{"compound": "Br3CsZn", "space_group": "C2/m, #12", "method": "PBEsol", "B0 [GPa]": 9}
{"compound": "(110)-oriented AgCaSr surface", "space_group": "I4mm, #107", "system": "slab thickness = 10.7 Å", "method": "r²SCAN", "E_surf [J m⁻²]": 0.49}
{"compound": "LiO8V3", "space_group": "P2_1/m, #11", "system": "point defect Ge(V) (5-fold site), 1/12 substitution", "method": "HSE06", "calculated largest spacing between adjacent energy levels near the Fermi level [eV]": 2.382, "calculated gap between the highest occupied and lowest unoccupied levels [eV]": 2.382, "total magnetic moment per cell [μ_B]": 1, "largest on-site spin moment [μ_B]": 0.814}
{"compound": "MnS4Ti2", "space_group": "C2/m, #12", "method": "r²SCAN", "remark": "doubtful", "formation enthalpy [eV/atom]": -1.52}